Simulation summary

Zr2PuNa2Te6 [C2/m] was studied in r2SCAN+rVV10, where its mean Bader basin volume (Na) equals 9.9 Å³, its mean Bader basin volume (Pu) equals 22.9 Å³, its mean Bader basin volume (Zr) equals 15.6 Å³ and its mean Bader basin volume (Te) equals 45.2 Å³.
V2CoPtH [P4/mmm] was studied in DFT-r2SCAN, where its mean Bader basin volume (V) equals 9.4 Å³, its mean Bader basin volume (Co) equals 11.2 Å³, its mean Bader basin volume (Pt) equals 20.1 Å³ and its mean Bader basin volume (H) equals 3.7 Å³.
Ba2N [P-3m1] was studied in r2SCAN+rVV10, where its mean Bader basin volume (Ba) equals 40.4 Å³ and its mean Bader basin volume (N) equals 19.6 Å³.
AgI4 [P1] was studied in r2SCAN+rVV10, where its mean Bader basin volume (Ag) equals 23.5 Å³ and its mean Bader basin volume (I) equals 42.4 Å³.
AlMg11Y [C2/m] was studied in DFT-r2SCAN, where its mean Bader basin volume (Y) equals 22.9 Å³, its mean Bader basin volume (Mg) equals 14.3 Å³ and its mean Bader basin volume (Al) equals 69.7 Å³.
Within DFT-r2SCAN, TiO(SO4)·H2O [P212121] is found to have a mean Bader basin volume (Ti) of 7.0 Å³, a mean Bader basin volume (H) of 1.8 Å³, a mean Bader basin volume (S) of 3.4 Å³ and a mean Bader basin volume (O) of 15.6 Å³.
Within DFT-r2SCAN, Th2FeAcN5 [I4/mcm] is found to have a mean Bader basin volume (Fe) of 9.2 Å³, a mean Bader basin volume (Ac) of 21.5 Å³, a mean Bader basin volume (Th) of 17.6 Å³ and a mean Bader basin volume (N) of 13.7 Å³.
Bi3Tl4SbSe8 [R-3m] was studied in r2SCAN+rVV10, where its mean Bader basin volume (Tl) equals 30.2 Å³, its mean Bader basin volume (Bi) equals 24.0 Å³, its mean Bader basin volume (Sb) equals 22.9 Å³ and its mean Bader basin volume (Se) equals 31.4 Å³.
Within r2SCAN+rVV10, IrPtTe4 [P2/m] is found to have a mean Bader basin volume (Pt) of 21.1 Å³, a mean Bader basin volume (Ir) of 20.3 Å³ and a mean Bader basin volume (Te) of 26.6 Å³.
Pd9Fe2Cr [P4/mmm] was studied in DFT-r2SCAN, where its mean Bader basin volume (Cr) equals 10.9 Å³, its mean Bader basin volume (Fe) equals 10.7 Å³ and its mean Bader basin volume (Pd) equals 15.8 Å³.
Within DFT-r2SCAN, Ga3CuMg2 [Pmm2] is found to have a mean Bader basin volume (Mg) of 6.4 Å³, a mean Bader basin volume (Cu) of 20.1 Å³ and a mean Bader basin volume (Ga) of 23.3 Å³.
GaAuPt6 [P4/mmm] was studied in DFT-r2SCAN, where its mean Bader basin volume (Pt) equals 16.2 Å³, its mean Bader basin volume (Au) equals 15.7 Å³ and its mean Bader basin volume (Ga) equals 10.0 Å³.
In5Ba6 [Immm] was studied in DFT-r2SCAN, where its mean Bader basin volume (Ba) equals 34.5 Å³ and its mean Bader basin volume (In) equals 51.2 Å³.
Within DFT-r2SCAN, Ga2Cu4Sc3 [C2/m] is found to have a mean Bader basin volume (Sc) of 11.3 Å³, a mean Bader basin volume (Cu) of 17.9 Å³ and a mean Bader basin volume (Ga) of 19.5 Å³.
Zn4Ca5 [C2/m] was studied in DFT-r2SCAN, where its mean Bader basin volume (Ca) equals 17.9 Å³ and its mean Bader basin volume (Zn) equals 40.1 Å³.
Within DFT-r2SCAN, CuPt8Ni2 [C2/m] is found to have a mean Bader basin volume (Ni) of 9.9 Å³, a mean Bader basin volume (Pt) of 15.9 Å³ and a mean Bader basin volume (Cu) of 10.1 Å³.
Within DFT-r2SCAN, Nb2TiO7 [Cm] is found to have a mean Bader basin volume (Ti) of 7.1 Å³, a mean Bader basin volume (Nb) of 9.4 Å³ and a mean Bader basin volume (O) of 14.9 Å³.
Within r2SCAN+U, Ni2ZnHgF8 [Cmmm] is found to have a mean Bader basin volume (Hg) of 17.5 Å³, a mean Bader basin volume (Zn) of 8.5 Å³, a mean Bader basin volume (Ni) of 9.2 Å³ and a mean Bader basin volume (F) of 13.2 Å³.
CoTl2Na2F6 [C2/m] was studied in r2SCAN+U, where its mean Bader basin volume (Na) equals 8.1 Å³, its mean Bader basin volume (Tl) equals 27.3 Å³, its mean Bader basin volume (Co) equals 9.3 Å³ and its mean Bader basin volume (F) equals 15.6 Å³.
Zr5Hf4 [I4/mmm] was studied in DFT-r2SCAN, where its mean Bader basin volume (Hf) equals 25.0 Å³ and its mean Bader basin volume (Zr) equals 21.4 Å³.
Be2K4Cs2O5 [C2/m] was studied in DFT-r2SCAN, where its mean Bader basin volume (Cs) equals 33.3 Å³, its mean Bader basin volume (K) equals 18.7 Å³, its mean Bader basin volume (Be) equals 1.7 Å³ and its mean Bader basin volume (O) equals 18.8 Å³.
Sn2LaLi [Cmcm] was studied in DFT-r2SCAN, where its mean Bader basin volume (Li) equals 3.4 Å³, its mean Bader basin volume (La) equals 25.9 Å³ and its mean Bader basin volume (Sn) equals 35.9 Å³.
Os4NdSb12 [Im-3] was studied in DFT-r2SCAN, where its mean Bader basin volume (Nd) equals 22.2 Å³, its mean Bader basin volume (Os) equals 21.7 Å³ and its mean Bader basin volume (Sb) equals 25.1 Å³.
K2Sb2Te3Se [P1] was studied in r2SCAN+rVV10, where its mean Bader basin volume (K) equals 22.5 Å³, its mean Bader basin volume (Sb) equals 31.4 Å³, its mean Bader basin volume (Te) equals 49.6 Å³ and its mean Bader basin volume (Se) equals 41.7 Å³.